DFT results

1. MgYLu (#5): r²SCAN+rVV10 N(E) within ~0.4 eV of E_F 1.207 states/eV per atom
2. LaRu₃Si₂ (#191): RPBE N(E) within ~0.4 eV of E_F 0.836 states/eV per atom
3. TaMoSSe₃ (#156): rev-vdW-DF2 N(E) within ~0.4 eV of E_F 0.360 states/eV per atom
4. WTiGe₂ (#25), Ga incorporated on the Ge sublattice (Ga(Ge)) (next to 6 Ge, 2 Ti and 4 W), Ga doping level: 25%: optB88-vdW N(E) within ~0.4 eV of E_F 0.515 states/eV per atom
5. AlB2-type VB₂ (#191), Mn incorporated on the vanadium sublattice (Mn(V)), sublattice concentration 1/8: DFT (LDA) N(E) within ~0.4 eV of E_F 0.459 states/eV per atom, spin polarization P close to the Fermi level 7.22 %, net magnetic moment of the simulation cell (spin only) 1.487 Bohr magnetons, largest on-site spin moment 1.471 Bohr magnetons
6. TiTaAl₆ (#123), neutral Ti-site vacancy (V(Ti)), simulation box of 32 atoms: DFT-PBE N(E) within ~0.4 eV of E_F 0.316 states/eV per atom
7. NbMo₂ (#164), Ta incorporated on the Nb sublattice (Ta(Nb)), Ta doping level: 11.1%: DFT (r2SCAN) N(E) within ~0.4 eV of E_F 0.526 states/eV per atom
8. RuNiAl4 (R-3m), Pd substituting for Ru, 1 in 4: DFT-PBE N(E) within ~0.4 eV of E_F 0.470 states/eV per atom
9. IrPd (P4/mmm): DFT-PBE N(E) within ~0.4 eV of E_F 1.281 states/eV per atom, free-carrier plasma energy averaged over all directions 7.702 eV, free-carrier plasma energy in the ab plane 7.794 eV, intraband plasma frequency ω_p (E ∥ c) 7.513 eV, ρ_0λ averaged over transport directions 4.902 10⁻¹⁶ Ω m², product of resistivity and electron mean free path in the ab plane 4.983 10⁻¹⁶ Ω m²
10. Hf3W3C5 (Cm): DFT-PBEsol N(E) within ~0.4 eV of E_F 0.350 states/eV per atom
11. Ag₅CuSn₂ (#25): DFT (r2SCAN) N(E) within ~0.4 eV of E_F 0.249 states/eV per atom
12. In₄Sn₃Pb (#121): optB88-vdW N(E) within ~0.4 eV of E_F 0.538 states/eV per atom
13. 4H-Cu (#194): r²SCAN+D3(BJ) N(E) within ~0.4 eV of E_F 0.289 states/eV per atom
14. VNbO4 (Cmmm): optB88-vdW N(E) within ~0.4 eV of E_F 0.527 states/eV per atom, spin polarization P close to the Fermi level 79.51 %, largest on-site spin moment 1.530 Bohr magnetons
15. SnC (#156), N incorporated on the C sublattice (N(C)) (site 1 of 3), N doping level: 16.7%: DFT-PBE N(E) within ~0.4 eV of E_F 0.220 states/eV per atom
16. NbWS₄ (#187), Ta incorporated on the Nb sublattice (Ta(Nb)), sublattice concentration 1/4: DFT (LDA) N(E) within ~0.4 eV of E_F 0.357 states/eV per atom
17. WReS₃Te (#11), Se incorporated on the S sublattice (Se(S)) (site 3 of 3), sublattice concentration 1/12: r²SCAN+rVV10 N(E) within ~0.4 eV of E_F 0.356 states/eV per atom
18. ZrTaSi₂ (#166), Mo incorporated on the Zr sublattice (Mo(Zr)), sublattice concentration 1/7: DFT-PBE N(E) within ~0.4 eV of E_F 0.457 states/eV per atom
19. TiNbC₂ (#123): DFT-PBE (remark: doubtful) N(E) within ~0.4 eV of E_F 0.317 states/eV per atom
20. IrRhCu₆ (#187): r²SCAN+rVV10 N(E) within ~0.4 eV of E_F 0.778 states/eV per atom
21. Ba₃N (#162), neutral Ba-site vacancy (V(Ba)), simulation box of 24 atoms: r²SCAN+D4 N(E) within ~0.4 eV of E_F 0.729 states/eV per atom
22. Ti2SiGe (C2/m): DFT (LDA) N(E) within ~0.4 eV of E_F 0.658 states/eV per atom
23. Ag₃Cd₃Sn₂ (#25), Ga incorporated on the Sn sublattice (Ga(Sn)) (12-fold site), Ga doping level: 25%: DFT-PBEsol N(E) within ~0.4 eV of E_F 0.326 states/eV per atom
24. Mg₂Mn₃AlSe₈ (#166): vdW-DF-cx N(E) within ~0.4 eV of E_F 0.380 states/eV per atom, spin polarization P close to the Fermi level 59.22 %, largest on-site spin moment 3.903 Bohr magnetons
25. ScSbSeTe₂ (#160), Cl incorporated on the Te sublattice (Cl(Te)) (next to 3 Sc), Cl doping level: 7.14%: DFT (LDA) N(E) within ~0.4 eV of E_F 0.184 states/eV per atom
26. NbTi₃O₈ (#65), neutral Ti-site vacancy (V(Ti)) (site 1 of 2), simulation box of 24 atoms: r²SCAN+rVV10 N(E) within ~0.4 eV of E_F 0.462 states/eV per atom
27. Nb₄V₂C₃ (#12), W incorporated on the vanadium sublattice (W(V)), W doping level: 25%: DFT (r2SCAN) N(E) within ~0.4 eV of E_F 0.452 states/eV per atom
28. LiRh₂Si₂ (#127): DFT (r2SCAN) N(E) within ~0.4 eV of E_F 0.234 states/eV per atom
29. AlB2 (P6/mmm), Cd substituting for Al, 1 in 8: DFT (r2SCAN) N(E) within ~0.4 eV of E_F 0.132 states/eV per atom
30. FePd (#166), Zn incorporated on the Pd sublattice (Zn(Pd)), sublattice concentration 1/16: DFT-PBE N(E) within ~0.4 eV of E_F 0.959 states/eV per atom, spin polarization P close to the Fermi level -64.15 %, net magnetic moment of the simulation cell (spin only) 49.63 Bohr magnetons, largest on-site spin moment 2.905 Bohr magnetons
31. ordered PtNi₃Ge₀.₅Si₃.₅ (#6): AM05 N(E) within ~0.4 eV of E_F 0.284 states/eV per atom
32. VTaSe₄ (#187), neutral Se-site vacancy (v(Se)) (next to 3 V), 24-atom simulation cell, -0.8% equibiaxial strain parallel to (0001): DFT-PBE N(E) within ~0.4 eV of E_F 0.591 states/eV per atom